Computed values

hybrid DFT (HSE06) run on C12H24N3O12Sm (R3) (remark: 4f levels left out) finished: calculated E_g^dir = 6.71 eV
r²SCAN+rVV10 run on C5H5BF4KNO (Pbcm) finished: calculated E_g^dir = 4.20 eV
hybrid DFT (HSE06) run on Pb4HgF10 (R-3m) finished: calculated E_g^dir = 4.03 eV, calculated energy gap including spin-orbit interaction = 3.70 eV, calculated minimum vertical band gap in the presence of SOC = 3.99 eV
r²SCAN+rVV10 run on Ba6PN2I3 (C2/m) finished: calculated E_g^dir = 1.40 eV, calculated energy gap including spin-orbit interaction = 1.39 eV
hybrid DFT (HSE06) run on CsSrTiF6 (Imma) finished: calculated E_g^dir = 3.24 eV
hybrid DFT (HSE06) run on Li2EuScF8 (I-4) finished: calculated E_g^dir = 5.40 eV
hybrid DFT (HSE06) run on Sr2MnTiO6 (Fm-3m) finished: calculated E_g^dir = 2.68 eV
hybrid DFT (HSE06) run on Rb2Cr2O(AsO4)2 (Pnma) finished: calculated E_g^dir = 3.89 eV
GW (G0W0 from r²SCAN) run on BaSrMgTeO6 (F-43m) finished: calculated E_g^dir = 5.09 eV, quasiparticle residue at the top of the valence band = 0.78, renormalisation factor Z at the conduction-band minimum = 0.84, calculated energy gap including spin-orbit interaction = 5.09 eV, calculated minimum vertical band gap in the presence of SOC = 5.09 eV
hybrid DFT (HSE06) run on Cs(O2)4 (Immm) finished: calculated E_g^dir = 1.50 eV
hybrid DFT (HSE06) run on In2UCl4F2 (C2/m) finished: calculated E_g^dir = 3.42 eV
hybrid DFT (HSE06) run on BiBrCl4 (C2/c) finished: calculated E_g^dir = 3.54 eV, calculated energy gap including spin-orbit interaction = 2.87 eV, calculated minimum vertical band gap in the presence of SOC = 2.87 eV
DFT (r2SCAN) run on Cs2Ca(SeO3)2 (R-3m) finished: calculated E_g^dir = 5.03 eV
hybrid DFT (HSE06) run on K2Zn3RuF12 (R-3m) finished: calculated E_g^dir = 2.63 eV
r²SCAN+rVV10 run on NH4CH2NS2 (Pca21) finished: calculated E_g^dir = 2.92 eV
hybrid DFT (HSE06) run on K3BiTe3 (P213) finished: calculated E_g^dir = 2.17 eV, calculated energy gap including spin-orbit interaction = 1.68 eV, calculated minimum vertical band gap in the presence of SOC = 1.75 eV